DFT results

According to r²SCAN, one added water molecule (whole or as two hydroxyls) in amorphous In-Zn oxide (In:Zn = 1:2) (Fermi level at the conduction band minimum, against water vapour) (remark: a learned potential made the glass; not checked against measurements, and a related check on crystals missed; without dispersion) has a standard deviation over sites beside voids of the formation energy (charge 0, as two hydroxyls) of 0.37 eV and a standard deviation over sites beside voids of the formation energy (charge 0, as a whole molecule) of 0.27 eV.
According to DD-PBE0, a molecule of O<sub>2</sub> occupying an interstice in an amorphous oxide of In and Zn in the atomic ratio 2:1 (E<sub>F</sub> = E<sub>C</sub>, O<sub>2</sub> gas reference) (remark: a learned potential made the glass; not checked against measurements, and a related check on crystals missed; without dispersion) has a std. dev. of E<sub>form</sub> over sites bordering voids at charge 0 of 0.41 eV, a std. dev. of E<sub>form</sub> over sites bordering voids at charge -1 of 0.43 eV and a std. dev. of E<sub>form</sub> over sites bordering voids at charge -2 of 0.47 eV.
At the DD-PBE0 level, an interstitial H2 molecule in amorphous In2O3 (Fermi level at the conduction band minimum, against H2 gas) (remark: a learned potential made the glass; not checked against measurements) shows a standard deviation in the energy of formation of non-dissociated H<sub>2</sub> across sites adjoining voids (net charge 0) of 0.06 eV.
At the r²SCAN level, interstitial H<sub>2</sub> in a-InGaZnO with In:Ga:Zn = 1:3:6 (E<sub>F</sub> = E<sub>C</sub>, H<sub>2</sub> gas reference) (remark: a learned potential made the glass; not checked against measurements) shows a standard deviation in the energy of formation of non-dissociated H<sub>2</sub> across sites adjoining voids (net charge 0) of 0.10 eV.
According to HSE06, the H<sub>2</sub> interstitial in melt-quenched amorphous InGaZnO<sub>4</sub> (quench rate: 270 K/ps) (E<sub>F</sub> = E<sub>C</sub>, H<sub>2</sub> gas reference) (remark: a learned potential made the glass; not checked against measurements) has a standard deviation in the energy of formation of non-dissociated H<sub>2</sub> across sites adjoining voids (net charge 0) of 0.13 eV.
At the HSE06 level, interstitial H<sub>2</sub> in a-InGaZnO with In:Ga:Zn = 2:1:2 (E<sub>F</sub> = E<sub>C</sub>, H<sub>2</sub> gas reference) (remark: a learned potential made the glass; not checked against measurements) shows a standard deviation in the energy of formation of non-dissociated H<sub>2</sub> across sites adjoining voids (net charge 0) of 0.12 eV.
According to HSE06 (relaxed in HSE06), a molecule of N<sub>2</sub> occupying an interstice in an amorphous oxide of In and Ga in the atomic ratio 1:5 (E<sub>F</sub> = E<sub>C</sub>, N<sub>2</sub> gas reference) (remark: a learned potential made the glass; not checked against measurements; without dispersion) has a std. dev. of E<sub>form</sub> over sites bordering voids at charge 0 of 0.37 eV.
According to DD-PBE0, interstitial H<sub>2</sub> in a-InGaZnO with In:Ga:Zn = 1:4:1 (E<sub>F</sub> = E<sub>C</sub>, H<sub>2</sub> gas reference) (remark: a learned potential made the glass; not checked against measurements) has a standard deviation in the energy of formation of non-dissociated H<sub>2</sub> across sites adjoining voids (net charge 0) of 0.08 eV.